Computed values

Within r2SCAN+rVV10//rev-vdW-DF2, the surface reaction RuH₂(PF₃)₄_ads → RuH(PF₃)₄_ads + H_ads on Ru(0001) with 7.5 × 10¹⁴ cm⁻² of preadsorbed O (supercell area of 1.59 nm²) (remark: the same calculation in rev-vdW-DF2 missed its lab check on clean surfaces' barriers) is found to have an energy of the transition state relative to the gas-phase reactant of -1.23 eV.